First-principles data

Formula, System, Method, Remark, Desorption energy of the etch product [eV]
(11-20)-oriented α-AlF3, "reaction AlI2* + F* → Al vacancy + AlFI2(g) at a top Al atom (originally bonded to 5 F), lateral cell area of 1.39 nm²", rev-vdW-DF2//r2SCAN+rVV10, not checked against measurements; a state may be metastable, 2.88